## initially bare 4H-SiC(11-20), after adsorbing 29.8 H per nm², removal of one surface atom as CH4(g), 1.07 nm² cell
HSE06//r2SCAN+rVV10 results
remark: not checked against measurements; a rebuilt layer, which a real surface needn't reach; an upper bound
removal energy at the easiest site found, with any ligands taken from the surface: 2.06 eV

## clean (101) face of TiO2 in the anatase structure, C atom (bonded to O and 2 C; one of 2 alike) of intact adsorbed acetylacetone (enol), coverage 0.86 per nm²
HSE06 ΔSCF on r2SCAN+rVV10 geometries results
remark: less sure, as electrons probably drifted into a level that the hole pulls down
binding energy Eb of the carbon 1s level with respect to the vacuum level of the surface without adsorbates (calibrated to one measured line): 293.48 eV

## splitting of surface-bound NH3 into surface-bound NH2 and H on the iridium (111) surface already carrying 1.2 cyclopentadienyl ligands per square nanometer, 1.61 nm² cell
rev-vdW-DF2 results
remark: this method missed its lab check on clean surfaces' barriers
reaction barrier measured from the adsorbed reactant: 1.24 eV
reverse activation barrier from the separately adsorbed products: 0.99 eV

## amorphous mixed oxide of indium, gallium and zinc in the atomic proportions 1:4:1, Ga atom (bonded to 5 O; 3.77 Å from the defect) at an O vacancy (charge +2; the missing O was bonded to 2 Ga and 1 Zn; nearest metals Ga at 1.6 Å, Ga at 2.4 Å, Zn at 2.7 Å, Ga at 3.0 Å and Ga at 3.5 Å)
r²SCAN results
remark: such values missed their lab check; a learned potential made the glass; includes a lasting rearrangement of the glass
⁷¹Ga C_Q: -11.7 MHz
asymmetry parameter η of the electric field gradient tensor: 0.73

## α-cristobalite SiO2(101) surface with 4.9 single silanol groups per nm², B atom (in BCl; bonded to Cl, and to 2 O of the surface) of the adsorbed product of the step O-H* + O-BCl2* → (O)2BCl* + HCl (earlier: BCl3 binds at O-H and loses Cl as HCl), coverage 0.61 per nm²
r2SCAN ΔSCF on r2SCAN+rVV10 geometries results
remark: not checked against measurements; the product may have lower forms
B 1s binding energy shift relative to B bonded to 3 Cl in gas-phase BCl3: -0.59 eV
B 1s BE shift, initial-state part (reference: B bonded to 3 Cl in gas-phase BCl3): -0.43 eV
final-state relaxation contribution to the B 1s chemical shift from boron bonded to 3 chlorine atoms in the free BCl3 molecule: -0.16 eV

## TiC (Fm-3m), antimony impurity atoms dissolved, rich limits set by the pure elements or spontaneous vacancies, ignoring other compounds
optB86b-vdW on r2SCAN geometries results
remark: not checked against measurements
Q_int (equilibrium, Ti-rich, from the most stable site): 8.71 eV
Q_int (equilibrium, C-rich, from the most stable site): 9.09 eV

## ZrSiO4 (I41/amd), Y on Zr's site next to Y on Zr's site, in its lowest form at each charge
HSEsol results
remark: the spin is unsure; the supercell may bias an open shell's anisotropy; not checked against measurements
lowest principal value of the force dipole tensor at defect charge q = 0 (positive when it dilates the crystal): 20.9 eV
middle principal value of the elastic dipole tensor Pij at q = 0 (positive = expands the crystal): 24.3 eV
maximum eigenvalue of the elastic dipole tensor Pij for q = 0 (positive = expansive): 29.3 eV

## substitutional N on an O site near the amorphous HfO2/amorphous InGaZn4O7 interface, 2.8 Å into the amorphous HfO2 from interface 2, at a site bonded to 3 Hf + 1 Zn, Fermi level at the VBM of amorphous InGaZn4O7, against N2 molecules and O2 molecules
r²SCAN results
remark: one site in one model; not converged with the cell's size; not checked against measurements
formation energy (q = 0): 5.00 eV
formation energy (q = -1): 5.97 eV

## bixbyite In2O3 (Ia-3), Mo_In-Va_In associate, charge +1, spin 1/2, on the In site with 6 O at a mean 2.18 Å and the In site with 6 O at a mean 2.19 Å, about C1 symmetry, nucleus: O with 4 In at 2.16 to 2.22 Å, 2.66 Å from the atom with the most spin
HSE results
remark: this charge is never the stable one
¹⁷O isotropic hyperfine coupling constant: -6.82 MHz
¹⁷O anisotropic hfi parameter (A∥ − a)/2: -10.3 MHz
Voronoi spin population of the atom: 0.056 electrons
integrated s spin density inside the atomic PAW sphere: 0.001 electrons
atomic p spin population ρp (PAW sphere): 0.052 electrons

## aqueous-phase hydrolysis of the Nb-O linkage by water in the NbO(OH)2-ONbO(OH)2 cluster representing Nb2O5, 3 further explicit waters, in pure water, hydrolysis
B3LYP-D4/C-PCM results
remark: this method missed its lab check; the metal has fewer neighbors than in many solids, so may react far more easily than its film; the metal may hold too few waters; ωB97M-V's barriers on metals are below measured ones; forms with a further bridge, which can be much lower, were left out
Gibbs free energy rise ΔG (25 °C, between the two barrier-defining points of ωB97M-V): 37.6 kJ/mol

## acid dissociation [Sn(C2HO4)(H2O)3]⁺(aq) ⇌ [Sn(C2O4)(H2O)2](aq) + H2O + H⁺(aq), ligand, in any protonation state: oxalate
ωB97M-V/SMD//B3LYP-D4 with 12 explicit outer waters results
remark: this method missed its lab check; the method's mean absolute error on like measurements is 1.6 log units
negative base-10 logarithm of the acid dissociation constant at 25 °C: -1.0
standard Gibbs energy of reaction (ΔrG°) at 25 °C: -5.8 kJ/mol

## amorphous InGaZnO4 with a low mass density of 5.53 g cm⁻³, metal atom (of those within 4 Å) whose 1s level changes most at interstitial H (charge +1)
r2SCAN ΔSCF results
remark: not checked against measurements; a learned potential made the glass; some sites include a lasting rearrangement of the glass
1σ width of the Ga 2p core-level shift (CLS) distribution for the 12 sites where that species is Ga: 0.27 eV
1σ width of the In 3d core-level shift (CLS) distribution for the 12 sites where that species is In: 0.31 eV

## Cu substituting for Co at the coincidence interface of Si-terminated CoSi2(111) with bcc Ta(110), one solute atom per 1.22 nm², matched at 5:8 surface cells, rotated by 24.7°, Ta strained by 0.5% and -1.5%
r²SCAN results
remark: not checked against measurements; an idealized interface, with no sites tried inside the Ta; the conductor would break within itself first
ΔE_seg (substitutional in bulk CoSi2 → Ta fracture surface, negative means binding): 0.49 eV

## elementary step SiH2I2* → SiHI2* + H* on the Ni/Si-terminated NiSi(111) surface precovered by 1.3 iPr-amd nm⁻², 1.54 nm² cell, iPr-amd: N,N'-diisopropylacetamidinate
harmonic transition-state theory on r2SCAN+rVV10//rev-vdW-DF2 results
remark: the same calculation in rev-vdW-DF2 missed its lab check on clean surfaces' barriers; an adsorbed state may be short-lived
200 °C forward rate constant, log10(k/s⁻¹): 13.0
300 °C forward rate constant, log10(k/s⁻¹): 13.1
400 °C forward rate constant, log10(k/s⁻¹): 13.1

## clean Si(001)-2x1, As top layer, neutral Sb atom on Si's site, 2.36 nm² cell
RPBE//r2SCAN+rVV10 results
remark: r2SCAN+rVV10 missed its lab check; includes a rearrangement of the surface
energy change on moving the atom from the ninth to the third layer, beneath a dimer row: 0.22 eV

## amorphous oxide of Ga and Zn in the atomic ratio 5:1, O atom (bonded to 3 Ga; 3.08 Å from the defect) at an O vacancy (charge 0; the missing O was bonded to 3 Ga; nearest metals Ga at 1.2 Å, Ga at 1.7 Å, Ga at 2.6 Å, Ga at 3.1 Å and Ga at 3.1 Å)
LAK on r2SCAN geometries results
remark: such values missed their lab check; a learned potential made the glass; includes a lasting rearrangement of the glass
¹⁷O quadrupolar coupling constant C_Q: 5.46 MHz